DFT results

| formula | symmetry | case | theory | remark | result |
|---|---|---|---|---|---|
| YAG garnet | - | Ar interstitial (Ar_i) | DFT (r2SCAN) | the guest may have taken a host atom's site | QTAIM charge of the Ar atom with the defect in the +2 charge state -0.06 e |
| Si(111), with one OH on each top Si atom | - | band of the O-H stretch of hydrogen-bonded OH bonded to Si (2 modes per cell) at the reacting site after the step O-H* + MoO2Cl2 → O-MoO2Cl* + HCl, 1.2 nm² cell | r2SCAN+rVV10 | an idealized termination; the product may have lower forms | ω_harm (intensity-weighted mean) 3587 cm^-1; harmonic band position after H → D exchange 2614 cm^-1 |
| pre-reaction complex of the gas-phase protonolysis CrO2Cl2 + HN(CH3)2 → CrO2(N(CH3)2)Cl + HCl | - | calculated as a singlet | PBE0-D3(BJ)//ωB97X-D3(BJ) | not checked against measurements | H(298 K) − ΣH(free reactants, 298 K) -57.6 kJ/mol |
| diamond (carbon) | - | substitutional Os (OsC), charge +1, spin 1/2, about D2d symmetry, nucleus: Os with 12 C at 1.83 to 2.59 Å, part of the defect and with the most spin | hybrid DFT (HSE06) | transition-metal guests' couplings missed their lab check; the orbital term is left out, and may be large; the isotropic part lacks core polarization; in a test radical the isotropic part was over 25% off the all-electron value | ¹⁸⁹Os hyperfine anisotropy (A_∥ − A_iso)/2 75.9 MHz |
| the reaction chd* → cyclo[CH2CHCHCHCHCH]* + H* on Ir(111) precovered with 1.9 hfac per nm² | - | 1.61 nm² cell, chd: 1,3-cyclohexadiene, hfac: hexafluoroacetylacetonate | rev-vdW-DF2 | - | C-H separation at the saddle point for the dissociating bond 1.53 Å; ν_imag of the transition state (magnitude, slab frozen) 726 cm^-1; Q_ads^TS (Bader, net) 0.14 e; E_ZPE(TS) − E_ZPE(IS) -0.11 eV |
| amorphous 2:1:1 indium-gallium-zinc oxide | - | O atom (of a hydroxyl; neighbours Zn at 2.02 Å (which has 5 O), In at 2.19 Å (6 O), In at 2.56 Å (5 O); H at 0.981 Å; 0.98 Å from the defect) at two interstitial H from a split H2 (charge 0; as one H on metal and a hydroxyl; the metals nearest to either H are In at 1.7 Å, Zn at 2.5 Å, Ga at 2.6 Å, In at 2.6 Å and Ga at 3.0 Å) | LAK on r2SCAN geometries | such values missed their lab check; a learned potential made the glass; the structure isn't a minimum in HSE06; the sign means little, as η is near 1 | C_Q(¹⁷O) -5.47 MHz; η_Q 0.99 |
| adsorbed Al(CH3)2Cl on NiAl(110) (mixed Al/Ni termination, 22.4 Ni/nm² preadsorbed) | - | supercell area of 0.94 nm² | rev-vdW-DF2 | the surface itself rearranges; the program warned about an electronic state; the layer rearranges into a higher form than its reference, and a lower one may exist | nearest surface Ni distance from adsorbate Al 2.37 Å; nearest surface Ni distance from adsorbate C 1.97 Å; nearest surface Ni distance from adsorbate Cl 2.21 Å; r_max(Al–C), adsorbate-internal bonds 2.29 Å; d(Al–Cl) in the adsorbate 2.31 Å |
| Ge(100)-(2×1):Cl (one Cl on each dimer atom) with 6.3 Cl per nm² replaced by F | - | 1.28 nm² supercell | r2SCAN+rVV10 | this method missed its lab check on level shifts | valence band maximum of the slab's upper half relative to vacuum -7.23 eV; vacuum-referenced CBM projected on the upper half of the slab -5.91 eV |
| ScPtGa | Pnma | (001) top surface, current in that plane and perpendicular to [010], single crystal with fully diffuse surfaces | r2SCAN + a Boltzmann size-effect model | not checked against measurements; its bulk resistivity comes from a calculation that missed its lab check | square-wire resistivity at 295 K and 5 nm linewidth 34.2 micro-ohm cm; square-wire resistivity at 295 K and 10 nm linewidth 28.0 micro-ohm cm; square-wire resistivity at 295 K and 20 nm linewidth 24.9 micro-ohm cm |
| reaction Mo((CH3)3CN)2(N(CH3)2)2* + H* → Mo((CH3)3CN)2(N(CH3)2)* + HN(CH3)2* on Si-terminated Mo5Si3(110) | - | - | harmonic transition-state theory on RPBE//rev-vdW-DF2 | the saddle is only one stage's, and another may be higher; DFT didn't follow the whole path | log10 of the forward rate coefficient in s⁻¹ per surface site at 200 °C, for unit coverages of the reactants -1.8; log10 of the forward rate coefficient in s⁻¹ per surface site at 300 °C, for unit coverages of the reactants 0.8; log10 of the forward rate coefficient in s⁻¹ per surface site at 400 °C, for unit coverages of the reactants 2.7; common logarithm of the rate constant of the back reaction in s⁻¹ per site, at 300 °C and unit coverages 3.6 |
| the reactant complex of the gas-phase oxygen transfer NiCl2 + N2O → NiOCl2 + N2 | - | triplet | ωB97X-D3(BJ) | - | N-O bond length (bond that breaks during the reaction) 1.20 Å; Mayer bond order for the nitrogen–oxygen bond that undergoes cleavage in the reaction 1.44; distance between the Ni and O atoms that become bonded in the reaction 2.19 Å; Ni-O MBO (bond formed on reaction) 0.22 |
| wurtzite ZnO alloyed with Cd at 8.33% of the cation sites | - | (0001) growth plane, +1% biaxial strain, disorder represented by a single quasi-random Zn44Cd4O48 supercell | DFT-LDA | not checked against measurements | open-circuit LA velocity along c, v_L^D 6.14 km s⁻¹ |
| hydrogen interstitial (H_i) in the vicinity of the bixbyite In2O3(001)–amorphous Al2O3 interface | - | 7.3 Å inside c-In2O3 (bixbyite) from interface #1, 1 O neighbours at charge +1, 2 In neighbours at charge -1 | hybrid DFT (HSE06) | one site in one model; one charge is only metastable; its depth differs with its charge; this method missed its lab check; includes rebonding | mass-weighted displacement ΔQ between charge states +1 and -1 9.0 amu^½ Å |
| O3 adsorbed on α-quartz SiO2(10-10) with 7.6 vicinal silanols per nm² | - | molecular adsorption, coverage 0.76 nm⁻² | rev-vdW-DF2//r2SCAN+rVV10 | the same calculation in r2SCAN+rVV10 missed its lab check | adsorption energy (negative if bound) -0.21 eV |
| MgO | Fm-3m | vacancy of Mg, net spin 2 μB at charge 0 and 1 μB at charge -1 | HISS | - | mass-weighted displacement ΔQ between charge states 0 and -1 1.70 amu^½ Å; largest single-atom relaxation between charge states 0 and -1 0.16 Å |
| Al(CH3CH(CH2)CH3)F2* on Al-terminated Ni2Al3(10-11) | - | - | rev-vdW-DF2 | this method missed its lab check on binding energies | ΔG_ads (harmonic approximation, 200 °C, 10 Pa) -1.03 eV; ΔG_ads (harmonic approximation, 300 °C, 10 Pa) -0.75 eV; ΔG_ads (harmonic approximation, 400 °C, 10 Pa) -0.47 eV |
| 4H-silicon carbide | - | vacancy–Ge complex (VC–GeSi), 4H polytype, charge 0, on the C site with 4 Si at 1.89 Å and the Si site with 4 C at 1.89 to 1.90 Å, atom: Si with 3 C at 1.87 to 1.99 Å, 1.9 Å from the defect | PBEsol ΔSCF on r2SCAN geometries | such values missed their lab check; the frozen core may make Si's shifts 10 to 20% too large | Si 2p BE shift referenced to the same crystallographic site in the pristine host -0.38 eV; Si 2p XPS chemical shift vs. the mean of all silicon sites in the defect-free crystal -0.36 eV |
| alpha-gallium nitride | - | N–Fe complex (N_i–Fe_Ga), charge +1, spin 5/2, about C1 symmetry, nucleus: Ga with 4 N at 1.93 to 1.96 Å, 3.17 Å from the atom with the most spin | r2SCAN on HSE06 geometries | a state with opposed spins is lower; not HSE06's ground state; the isotropic part lacks core polarization; in a test radical the isotropic part was over 25% off the all-electron value | Fermi contact term for ⁶⁹Ga 7.01 MHz; Ga-69 dipolar hyperfine constant A_dip (A∥ = A_iso + 2A_dip) 1.00 MHz |
| gaseous Hf(NHMe)(NMe2)3⁻ | - | doublet, anion of: tris(dimethylamido)(methylamido)hafnium | ωB97X-D3(BJ) | the ion is at best metastable | lowest Hirshfeld spin population of any NMe2 ligand 0.03; highest Hirshfeld spin population of any NMe2 group 0.12 |
| amorphous In-Ga-Zn oxide (In:Ga:Zn = 2:1:3) | - | In atom (bonded to 5 O; to 6 O without the defect; 2.58 Å from the defect) at an O vacancy holding two H (charge 0; as two H on metals; the missing O was bonded to 4 In; nearest metals In at 2.2 Å, In at 2.3 Å, In at 2.4 Å, In at 2.8 Å and Zn at 3.0 Å) | DFT (r2SCAN) | such values missed their lab check, which had only other elements; a learned potential made the glass; the sign means little, as η is near 1 | QCC C_Q for In-115 -198 MHz; η_Q 0.93 |
| Hf0.5Zr0.5O2/SiO2/(001) Si heterostructure | - | O atom (bonded to 2 Si at 1.59 to 1.67 Å with an angle of 138°; 1.6 Å from the defect's centre; 0.1 Å into the Si from the Si/SiO2 interface at the channel's lower face) at a Si dangling bond (backed by two Si and one O) (charge +1; 1.0 Å into the Si from the Si/SiO2 interface at the channel's lower face) in a stack | hybrid DFT (HSE06) | one small model of the interface | q_O (IAO, ground state) -0.86 e |
| [In(C3H7NO2)(OH)(H2O)4]2+ cation in aqueous media | - | octahedral, singlet, ligand bound by 1 carboxyl O, protonated at amine N; ligand, in any protonation state: L-alaninate | B3LYP-D4/C-PCM with no outer waters | - | max. harmonic vib. freq. 3807 cm^-1 |
| the aqueous oxidation of the Si-Si bond of SiF3-Si(SiH3)2GeH3 (a cluster model of SiGe) by HO2⁻ | - | 3 further explicit waters, etchant at 1 mol/L, multistep oxidation | ωB97M-V/SMD//B3LYP-D4 | this method missed its lab check | gas-phase electronic component of the free-energy barrier at 25 °C 17.3 kJ/mol; implicit solvation contribution to the free energy barrier at 25 °C 26.4 kJ/mol; zero-point vibrational energy (ZPVE) contribution to the Gibbs energy of activation at 25 °C -6.1 kJ/mol; ΔH‡_thermal (25 °C, excl. ZPE) 0.1 kJ/mol; entropic barrier −TΔS‡ at 25 °C -0.3 kJ/mol |
| SiH2(OH)-SiH3 + OH⁻ + N(CH3)4⁺ (aqueous Si–Si cleavage, Si cluster model) | - | 3 extra explicit H2O, [preassociated etchant] = 1 M, associative mechanism | r2SCAN-D4/SMD//B3LYP-D4 | this method missed its lab check; the change with temperature is unreliable | log10 k (Eyring, per bond, k in s⁻¹, 80 °C, 1 M preassociated etchant) 4.3 |
| amorphous 2:3:1 indium-gallium-zinc oxide | - | 11 O atoms (those within 4 Å of the defect) at an O vacancy (charge 0; the missing O was bonded to 3 In and 1 Ga; nearest metals In at 1.7 Å, In at 2.3 Å, Ga at 2.5 Å, Ga at 2.8 Å and In at 2.8 Å) | DFT (r2SCAN) | not checked against measurements; a learned potential made the glass | initial-state contribution to the mean oxygen 1s binding-energy shift from the same atoms in the absence of the defect 0.08 eV |
| the reaction Mo(acac)2* → Mo(CH3C(O)CHC(CH2)O)(acac)* + H* on Mo(111) | - | acac: acetylacetonate | harmonic transition-state theory on optB88-vdW//rev-vdW-DF2 | the same calculation in rev-vdW-DF2 missed its lab check on barriers | log10 k_fwd (s⁻¹) at 200 °C 6.7; log10 k_fwd (s⁻¹) at 300 °C 7.9; log10 k_fwd (s⁻¹) at 400 °C 8.7; common logarithm of the rate constant of the back reaction in s⁻¹ per site, at 300 °C and unit coverages 4.5 |
| monoclinic zirconia | #14 | Bi atom occupying a Zr lattice site (BiZr), spin state with total moment 0 μB for defect charge +1 and 1 μB for defect charge 0 | hybrid DFT (HSE06) | one charge is never the lowest (negative U) | E(+/0) - E_VBM 2.11 eV; donor ionization energy (+/0) 3.18 eV |
| the reaction Ni(tmeda)Cl2* → Ni(tmeda)Cl* + Cl* on Ni/Si-terminated NiSi(111) precovered with 3.9 I per nm² | - | 1.54 nm² cell, tmeda: tetramethylethylenediamine | RPBE//rev-vdW-DF2 | may be bound too weakly, as this method favours another spin; it binds differently on the clean surface | E_TS(covered) − E_TS(clean), both relative to the gas phase 1.15 eV |
| aqueous conversion of [Ru(NO3)(OH)3(H2O)2] (octahedral, triplet, ligand bound by 1 O) to [Ru(NO3)(OH)3(H2O)2] (octahedral, singlet, ligand bound by 1 O) | - | ligand, in any protonation state: nitrate | PBE0-D3(BJ)/SMD//B3LYP-D4 with no outer waters | not checked against measurements | standard Gibbs free energy change at 25 °C 18.5 kJ/mol |
| amorphous In2O3 | - | O atom (bonded to 4 In at 2.15 to 2.34 Å), pristine structure from quench run 6 | LAK on r2SCAN geometries | such values missed their lab check; a learned potential made the glass | C_Q(¹⁷O) 3.27 MHz |
| AlSc | #221 | Sb diffusion by exchange with a vacancy, Sc-site substitutional–vacancy pair, vacancy also on the Sc site | optB86b-vdW on r2SCAN geometries | the same calculation in r2SCAN missed its lab check; the whole cell distorts, so it may depend on the cell's size; may not be converged with the cell's size; an upper bound | Q at fixed vacancy concentration 0.54 eV |
| non-crystalline In-Ga oxide of metal composition In:Ga = 1:1 | - | O atom (bonded to 1 In and 2 Ga; 3.37 Å from the defect) at an O vacancy holding one H (charge -1; as H on metal; the missing O was bonded to 2 In and 1 Ga; nearest metals Ga at 1.9 Å, In at 2.3 Å, In at 2.5 Å, In at 3.6 Å and Ga at 3.7 Å) | DFT (r2SCAN) | not checked against measurements; a learned potential made the glass; it may ionize in a larger cell; metals trap two of the electrons, and in HSE06 such forms are almost never as stable as charge +1; without the cell's charged background, about 0.2 eV higher per unit of positive charge; with the core hole its sign may differ | initial-state O 1s core-level binding energy shift relative to the O average in the defect-free film 0.37 eV; ΔE_B(O 1s, initial state) with respect to the same site in the defect-free cell 0.01 eV |